Relaxed structures from a DFT study of Si on Al's site at the Sb core of the 30° Shockley partial in AlSb (F-43m)

They can include metastable forms and reference structures, such as a clean host or a free molecule. Learned potentials proposed many of the starting structures, and made any amorphous part.

The defect in the dipole's cell (Al287Sb288Si, charge -1), relaxed in r2SCAN:
576
Lattice="23.3494 -21.4254 1.0394 22.1577 21.4254 -0.9375 0 0 17.4789" pbc="T T T"
Sb 13.617 10.241 -0.405
Al 16.158 11.126 -0.267
Al 31.304 11.164 -0.327
Sb 18.728 6.676 -0.216
Sb 26.317 6.677 -0.182
Al 21.258 7.562 -0.18
Al 28.831 7.568 -0.24
Sb 21.239 10.239 -0.194
Sb 28.8 10.244 -0.241
Al 23.765 11.131 -0.187
Sb 16.189 13.809 -0.237
Al 18.728 14.696 -0.158
Al 26.303 14.707 -0.176
Al 18.786 4 -0.144
Al 26.389 4.002 -0.123
Sb 23.78 13.809 -0.147
Sb 18.798 17.372 -0.064
Sb 26.372 17.383 -0.107
Al 21.337 18.28 -0.035
Al 16.424 0.445 0.057
Al 29.273 -3.12 0.249
Sb 13.913 -0.456 0.151
Al 14.097 -3.113 0.274
Sb 34.468 -3.913 0.412
Al 11.63 -6.689 0.497
Al 34.449 -6.618 0.519
Sb 11.576 -3.987 0.495
Sb 9.135 -7.6 0.657
Al 6.74 -3.126 0.796
Al 37.029 -3.068 0.908
Sb 6.904 -0.458 0.948
Al 4.402 0.459 1.031
Sb 44.877 -0.465 1.175
Al 42.386 0.448 1.237
Sb 4.634 3.131 1.316
Sb 37.192 -0.407 1.367
Al 7.202 3.993 1.386
Sb 7.25 6.679 1.484
Al 37.58 4.079 1.616
Sb 37.623 6.741 1.656
Al 9.8 7.538 1.691
Sb 12.406 3.04 1.831
Sb 35.072 3.259 1.807
Al 32.589 7.628 1.802
Sb 32.571 10.289 1.831
Al 12.349 11.166 1.755
Sb 14.904 6.66 1.866
Sb 30.098 6.684 1.935
Sb 17.433 10.238 1.931
Al 14.937 3.973 1.954
Al 30.161 4.007 2
Sb 22.53 6.672 2.011
Al 17.44 7.557 1.955
Al 25.05 7.56 2.003
Sb 25.021 10.235 1.995
Al 19.967 11.128 1.988
Al 27.539 11.126 1.955
Sb 19.99 13.806 2.028
Sb 27.537 13.798 1.998
Al 22.52 14.703 2.046
Sb 32.742 -0.455 2.114
Sb 20.076 3.112 2.059
Sb 27.656 3.109 2.064
Al 22.597 3.998 2.074
Sb 22.589 17.379 2.134
Al 25.121 18.293 2.108
Sb 17.727 -0.452 2.24
Sb 25.308 -0.46 2.212
Al 20.232 0.441 2.211
Al 27.817 0.435 2.175
Al 12.595 0.391 2.342
Sb 20.4 -18.297 2.396
Al 22.922 -17.393 2.361
Sb 22.995 -14.716 2.442
Al 22.995 -6.689 2.446
Sb 22.931 -4.016 2.37
Al 17.849 -3.122 2.382
Al 25.453 -3.13 2.376
Al 17.976 -13.805 2.505
Al 25.524 -13.823 2.453
Sb 17.981 -11.134 2.532
Sb 25.551 -11.146 2.482
Al 28.086 -10.266 2.528
Al 20.499 -10.248 2.483
Sb 20.475 -7.576 2.463
Sb 28.078 -7.587 2.497
Al 15.419 -6.693 2.534
Sb 15.339 -4.025 2.469
Sb 30.568 -4.014 2.475
Al 33.094 -3.079 2.528
Al 12.928 -10.25 2.646
Al 30.611 -6.693 2.577
Al 35.054 0.719 2.614
Sb 33.172 -11.187 2.683
Sb 12.905 -7.576 2.663
Sb 35.721 -7.56 2.736
Al 10.374 -3.084 2.812
Al 7.889 -6.729 2.871
Al 38.27 -6.704 2.976
Sb 7.909 -4.072 2.958
Sb 38.329 -4.024 3.068
Al 40.892 -3.146 3.168
Sb 3.118 -0.449 3.203
Al 8.131 0.454 3.181
Al 0.614 0.453 3.278
Sb 41.143 -0.476 3.402
Al 38.649 0.397 3.505
Sb 10.48 -0.574 3.578
Sb 8.458 3.107 3.592
Sb 38.803 3.099 3.75
Al 11.049 3.899 3.941
Sb 11.07 6.609 3.912
Al 36.364 7.63 3.85
Al 33.87 4.183 4.001
Sb 33.83 6.823 3.993
Al 13.604 7.543 4.024
Sb 13.616 10.242 3.966
Al 31.31 11.138 4.042
Al 28.833 7.566 4.126
Sb 28.799 10.237 4.127
Al 16.154 11.132 4.104
Sb 16.181 13.817 4.136
Sb 16.266 3.098 4.169
Sb 31.428 3.108 4.171
Al 18.789 4 4.227
Al 26.386 3.996 4.243
Sb 18.729 6.675 4.153
Sb 26.32 6.67 4.185
Al 21.257 7.56 4.19
Sb 21.235 10.236 4.175
Al 23.76 11.127 4.183
Sb 23.77 13.803 4.223
Al 18.722 14.699 4.215
Al 26.289 14.703 4.196
Al 31.524 0.411 4.323
Sb 23.876 3.106 4.267
Sb 18.786 17.376 4.315
Sb 26.335 17.378 4.283
Al 21.326 18.283 4.333
Sb 21.529 -0.454 4.396
Sb 29.025 -0.462 4.404
Al 16.502 0.433 4.441
Al 24.035 0.434 4.383
Sb 24.172 -18.293 4.536
Al 26.714 -17.394 4.547
Al 21.649 -3.125 4.539
Sb 14.017 -0.468 4.51
Al 19.146 -17.401 4.597
Sb 26.788 -14.715 4.636
Al 21.735 -13.824 4.634
Sb 24.264 -7.582 4.639
Al 19.205 -6.687 4.644
Sb 19.135 -4.016 4.566
Sb 26.734 -4.026 4.583
Al 29.259 -3.125 4.625
Sb 19.217 -14.721 4.672
Al 29.332 -13.837 4.704
Sb 29.365 -11.15 4.725
Sb 21.755 -11.147 4.664
Al 24.28 -10.257 4.662
Al 16.719 -10.248 4.723
Sb 16.693 -7.58 4.707
Al 26.793 -6.701 4.667
Al 14.11 -3.137 4.68
Sb 14.205 -11.135 4.807
Al 31.906 -10.26 4.843
Sb 31.921 -7.563 4.786
Sb 34.486 -3.911 4.776
Al 11.671 -6.764 4.905
Al 34.455 -6.617 4.885
Sb 11.646 -4.117 4.914
Sb 9.149 -7.627 5.024
Al 6.688 -3.121 5.163
Al 35.11 0.72 5.229
Al 37.069 -3.102 5.256
Sb 6.81 -0.441 5.329
Al 4.336 0.468 5.429
Sb 44.838 -0.458 5.549
Al 42.334 0.446 5.631
Sb 37.421 -0.475 5.714
Sb 4.615 3.138 5.696
Al 7.18 4.013 5.768
Al 37.604 4.086 5.949
Sb 7.242 6.693 5.867
Sb 37.628 6.748 6.013
Sb 35.115 3.236 6.129
Al 9.796 7.541 6.061
Al 12.347 11.168 6.125
Sb 12.393 3.016 6.191
Sb 14.898 6.646 6.233
Al 32.581 7.628 6.208
Sb 32.571 10.284 6.218
Al 14.935 3.954 6.316
Al 30.15 4.006 6.338
Sb 30.09 6.682 6.305
Al 17.435 7.548 6.322
Sb 17.428 10.23 6.297
Al 27.534 11.114 6.323
Sb 20.089 3.113 6.427
Sb 27.646 3.106 6.434
Al 22.607 3.999 6.444
Sb 22.533 6.672 6.38
Al 25.053 7.556 6.37
Sb 25.017 10.229 6.363
Al 19.962 11.119 6.357
Sb 19.983 13.797 6.395
Sb 27.525 13.783 6.365
Al 22.51 14.695 6.416
Sb 32.959 -0.393 6.469
Sb 22.564 17.371 6.505
Al 25.084 18.287 6.484
Sb 17.81 -0.461 6.608
Sb 25.277 -0.465 6.596
Al 20.292 0.446 6.58
Al 27.775 0.433 6.573
Al 22.912 -17.393 6.731
Sb 22.921 -4.018 6.74
Al 25.444 -3.134 6.746
Al 12.645 0.366 6.672
Sb 20.386 -18.298 6.769
Sb 22.991 -14.715 6.812
Al 25.521 -13.821 6.822
Sb 20.471 -7.575 6.832
Al 22.99 -6.69 6.816
Sb 15.393 -4.045 6.843
Sb 30.592 -3.992 6.84
Al 17.889 -3.132 6.759
Al 17.98 -13.801 6.869
Sb 17.98 -11.132 6.9
Sb 25.552 -11.142 6.85
Al 28.088 -10.259 6.901
Al 20.497 -10.247 6.852
Sb 28.086 -7.577 6.867
Al 15.44 -6.713 6.908
Al 30.622 -6.676 6.945
Al 33.125 -3.044 6.885
Al 12.949 -10.316 7.025
Sb 12.954 -7.669 7.039
Sb 33.17 -11.185 7.055
Sb 35.717 -7.558 7.109
Al 7.876 -6.754 7.222
Al 10.405 -3.294 7.17
Sb 7.88 -4.096 7.311
Al 38.264 -6.7 7.357
Sb 38.312 -4.017 7.464
Al 40.873 -3.134 7.549
Sb 3.062 -0.456 7.579
Al 0.584 0.461 7.642
Al 7.99 0.464 7.572
Sb 10.375 -0.676 7.76
Sb 41.052 -0.455 7.81
Al 38.548 0.477 7.957
Sb 8.461 3.097 7.96
Sb 38.782 3.154 8.132
Al 36.372 7.596 8.229
Al 11.063 3.896 8.308
Al 33.867 4.053 8.346
Sb 11.069 6.605 8.279
Sb 13.614 10.24 8.334
Sb 33.856 6.723 8.353
Al 13.605 7.541 8.39
Al 31.299 11.146 8.41
Sb 16.279 3.103 8.531
Sb 31.391 3.131 8.531
Sb 18.732 6.678 8.521
Al 28.829 7.556 8.499
Sb 21.234 10.236 8.546
Sb 28.796 10.228 8.497
Al 16.155 11.124 8.472
Sb 16.185 13.807 8.502
Al 31.605 0.468 8.613
Sb 23.879 3.106 8.641
Al 18.8 4.004 8.591
Al 26.39 3.998 8.616
Sb 26.315 6.67 8.557
Al 21.261 7.561 8.558
Al 23.759 11.125 8.552
Sb 23.763 13.8 8.593
Al 18.724 14.694 8.582
Al 26.282 14.696 8.561
Sb 26.314 17.37 8.648
Sb 29.096 -0.453 8.742
Sb 18.789 17.37 8.677
Al 21.326 18.279 8.709
Sb 14.098 -0.485 8.806
Sb 21.531 -0.456 8.79
Al 16.56 0.442 8.771
Al 24.029 0.434 8.773
Sb 24.163 -18.288 8.907
Al 26.701 -17.383 8.922
Sb 26.741 -4.018 8.95
Al 21.656 -3.127 8.919
Al 19.144 -17.392 8.973
Sb 19.212 -14.713 9.044
Sb 26.782 -14.707 9.009
Al 21.733 -13.82 9.005
Sb 21.755 -11.143 9.034
Al 24.28 -10.254 9.032
Sb 24.266 -7.577 9.008
Al 19.209 -6.694 9.022
Al 26.796 -6.695 9.036
Sb 19.145 -4.023 8.955
Al 14.142 -3.156 9.031
Al 29.27 -3.12 8.988
Al 29.328 -13.835 9.086
Sb 29.363 -11.15 9.101
Al 16.718 -10.262 9.1
Sb 16.698 -7.592 9.09
Sb 14.209 -11.167 9.202
Al 31.904 -10.26 9.215
Sb 31.916 -7.563 9.158
Al 11.691 -6.857 9.244
Sb 34.469 -3.911 9.151
Al 34.449 -6.616 9.259
Sb 11.712 -4.23 9.27
Sb 9.142 -7.625 9.384
Al 6.662 -3.135 9.511
Al 37.031 -3.066 9.646
Sb 6.71 -0.45 9.716
Al 4.254 0.481 9.797
Sb 44.849 -0.465 9.914
Al 42.365 0.45 9.975
Sb 37.199 -0.405 10.105
Sb 4.608 3.14 10.065
Al 7.189 3.986 10.148
Sb 7.243 6.673 10.241
Al 37.581 4.079 10.36
Sb 37.623 6.741 10.406
Al 9.796 7.532 10.433
Sb 35.073 3.259 10.548
Al 32.589 7.616 10.541
Al 12.347 11.164 10.494
Sb 12.443 3.057 10.555
Sb 14.914 6.673 10.6
Sb 32.574 10.275 10.567
Al 14.97 3.991 10.68
Al 30.16 4.002 10.741
Sb 30.096 6.678 10.676
Al 17.449 7.563 10.692
Al 25.052 7.559 10.742
Sb 17.434 10.242 10.67
Sb 25.019 10.232 10.733
Al 19.967 11.128 10.729
Al 27.537 11.119 10.689
Sb 27.532 13.79 10.727
Sb 10.427 -0.668 10.751
Sb 20.084 3.113 10.798
Sb 27.655 3.107 10.806
Al 22.603 3.999 10.813
Sb 22.532 6.673 10.751
Sb 19.984 13.805 10.769
Al 22.513 14.699 10.789
Sb 32.744 -0.454 10.855
Al 27.816 0.434 10.921
Sb 22.57 17.374 10.885
Al 25.096 18.286 10.862
Sb 17.779 -0.459 10.988
Sb 25.307 -0.459 10.964
Al 12.832 0.422 10.951
Al 20.269 0.444 10.96
Sb 20.39 -18.296 11.137
Al 22.911 -17.388 11.103
Sb 22.933 -4.016 11.115
Al 17.88 -3.129 11.137
Al 25.454 -3.131 11.118
Sb 22.989 -14.712 11.182
Al 17.976 -13.806 11.248
Al 25.518 -13.819 11.195
Sb 25.547 -11.142 11.222
Al 20.498 -10.249 11.226
Sb 20.476 -7.576 11.209
Sb 28.076 -7.585 11.238
Al 22.996 -6.689 11.189
Sb 15.377 -4.041 11.228
Sb 30.567 -4.013 11.215
Sb 17.981 -11.136 11.278
Al 28.083 -10.264 11.274
Al 15.437 -6.711 11.281
Al 30.61 -6.691 11.317
Al 33.094 -3.079 11.267
Sb 33.17 -11.192 11.423
Al 12.948 -10.309 11.409
Sb 12.946 -7.653 11.432
Al 10.404 -3.26 11.394
Al 35.058 0.719 11.354
Sb 35.719 -7.561 11.476
Al 7.883 -6.742 11.582
Al 38.269 -6.705 11.717
Sb 7.892 -4.08 11.654
Sb 38.327 -4.025 11.808
Al 8.165 0.406 11.834
Al 40.89 -3.147 11.912
Sb 3.03 -0.456 11.964
Al 0.551 0.461 12.032
Sb 41.143 -0.477 12.15
Al 38.649 0.395 12.25
Sb 8.51 3.054 12.318
Sb 38.801 3.097 12.493
Sb 11.078 6.601 12.648
Al 36.367 7.624 12.609
Al 11.087 3.891 12.681
Al 33.871 4.182 12.743
Sb 33.831 6.823 12.736
Sb 13.616 10.242 12.705
Al 13.61 7.544 12.761
Al 16.155 11.132 12.844
Al 31.312 11.126 12.773
Sb 16.271 3.11 12.905
Sb 31.429 3.109 12.913
Sb 18.732 6.679 12.892
Sb 26.32 6.671 12.926
Al 21.261 7.563 12.929
Al 28.833 7.566 12.866
Sb 21.239 10.239 12.915
Sb 28.799 10.238 12.865
Al 23.765 11.131 12.922
Sb 16.18 13.818 12.877
Al 26.298 14.706 12.926
Sb 23.874 3.107 13.01
Al 18.797 4.004 12.964
Al 26.386 3.996 12.984
Sb 23.777 13.807 12.961
Al 18.721 14.698 12.958
Sb 26.363 17.381 13.02
Sb 29.027 -0.461 13.147
Al 16.496 0.445 13.139
Al 24.03 0.436 13.137
Al 31.526 0.411 13.065
Sb 18.782 17.375 13.06
Al 21.321 18.282 13.084
Sb 14.009 -0.462 13.207
Sb 21.521 -0.451 13.164
Sb 24.159 -18.289 13.278
Al 19.143 -17.401 13.341
Al 26.701 -17.384 13.295
Sb 19.147 -4.014 13.326
Sb 26.735 -4.024 13.325
Al 21.658 -3.122 13.289
Sb 19.216 -14.721 13.416
Sb 26.781 -14.708 13.379
Al 21.734 -13.824 13.378
Sb 21.755 -11.147 13.407
Al 24.279 -10.257 13.405
Sb 24.265 -7.581 13.382
Al 19.21 -6.686 13.395
Al 26.793 -6.698 13.409
Al 14.122 -3.124 13.409
Al 29.261 -3.124 13.366
Al 29.33 -13.843 13.457
Sb 29.365 -11.155 13.47
Al 16.722 -10.249 13.473
Sb 16.697 -7.58 13.464
Sb 31.92 -7.565 13.525
Sb 34.485 -3.912 13.516
Sb 14.21 -11.141 13.586
Al 31.905 -10.263 13.584
Al 11.663 -6.786 13.617
Al 34.454 -6.619 13.626
Sb 11.628 -4.112 13.629
Sb 9.144 -7.635 13.74
Al 6.714 -3.095 13.86
Al 37.067 -3.103 13.997
Sb 6.818 -0.421 14.027
Al 35.113 0.718 13.97
Al 4.331 0.473 14.121
Sb 44.828 -0.461 14.318
Al 42.328 0.445 14.387
Sb 4.628 3.136 14.424
Sb 37.422 -0.477 14.458
Al 7.214 3.96 14.505
Sb 7.254 6.655 14.6
Al 37.605 4.081 14.695
Sb 37.632 6.742 14.765
Al 9.8 7.531 14.799
Sb 12.411 3.019 14.939
Sb 35.116 3.235 14.871
Al 32.584 7.636 14.949
Al 12.347 11.164 14.865
Sb 14.903 6.656 14.971
Sb 30.092 6.689 15.046
Sb 17.433 10.235 15.037
Sb 32.569 10.296 14.959
Sb 10.306 -0.72 15.051
Al 14.94 3.968 15.055
Al 30.151 4.011 15.078
Sb 22.535 6.676 15.121
Al 17.44 7.553 15.062
Al 25.056 7.565 15.11
Sb 25.029 10.242 15.102
Al 19.968 11.124 15.097
Al 27.549 11.134 15.061
Sb 19.993 13.801 15.135
Sb 27.549 13.814 15.098
Sb 32.961 -0.394 15.209
Sb 20.08 3.116 15.171
Sb 27.648 3.11 15.175
Al 22.602 4 15.185
Al 22.522 14.7 15.156
Sb 22.587 17.376 15.244
Al 25.114 18.292 15.22
Sb 25.278 -0.463 15.343
Al 20.234 0.445 15.33
Al 27.776 0.436 15.315
Sb 17.723 -0.445 15.366
Al 12.689 0.361 15.376
Sb 20.385 -18.299 15.511
Al 22.909 -17.392 15.476
Sb 22.927 -4.017 15.487
Al 17.877 -3.114 15.5
Al 25.447 -3.132 15.49
Sb 22.99 -14.715 15.554
Al 17.981 -13.802 15.613
Al 25.52 -13.821 15.567
Sb 17.983 -11.133 15.646
Sb 25.553 -11.142 15.592
Al 28.088 -10.257 15.64
Al 20.5 -10.248 15.596
Sb 20.475 -7.576 15.579
Sb 28.087 -7.576 15.606
Al 22.994 -6.689 15.559
Sb 15.375 -4.022 15.588
Sb 30.594 -3.992 15.58
Al 33.125 -3.045 15.625
Al 15.428 -6.694 15.65
Al 30.623 -6.677 15.684
Sb 33.171 -11.193 15.792
Al 12.935 -10.266 15.78
Sb 12.92 -7.597 15.803
Sb 35.716 -7.561 15.849
Si 10.404 -3.174 15.773
Al 7.916 -6.748 15.949
Sb 7.957 -4.062 16.009
Al 38.263 -6.701 16.098
Sb 38.31 -4.019 16.205
Al 8.2 0.387 16.247
Al 40.871 -3.136 16.292
Sb 3.123 -0.453 16.318
Al 0.628 0.456 16.388
Sb 41.051 -0.459 16.563
Al 38.548 0.473 16.703
Sb 8.505 3.051 16.698
Sb 38.785 3.148 16.875
Sb 11.075 6.607 17.018
Al 36.367 7.612 16.968
Al 11.075 3.9 17.057
Al 33.868 4.058 17.085
Sb 33.855 6.73 17.093
Al 13.609 7.543 17.132
Sb 16.256 3.11 17.279
Sb 31.392 3.134 17.27
Al 31.607 0.471 17.351
Sb 23.876 3.109 17.381
Sb 21.506 -0.453 17.525
Sb 29.1 -0.452 17.479
Al 24.012 0.436 17.509
Sb 24.177 -18.291 17.642
Al 19.146 -17.395 17.716
Al 26.717 -17.392 17.657
Sb 26.79 -14.714 17.746
Al 21.735 -13.822 17.747
Sb 24.27 -7.579 17.749
Sb 19.134 -4.015 17.691
Sb 26.745 -4.018 17.69
Al 21.648 -3.124 17.658
Sb 19.216 -14.716 17.786
Al 29.336 -13.842 17.811
Sb 29.366 -11.155 17.832
Sb 21.759 -11.145 17.775
Al 16.715 -10.252 17.838
Al 24.283 -10.255 17.773
Sb 16.689 -7.581 17.828
Al 19.203 -6.687 17.76
Al 26.799 -6.694 17.775
Sb 14.201 -11.145 17.94
Sb 31.917 -7.565 17.896
Al 31.906 -10.263 17.951
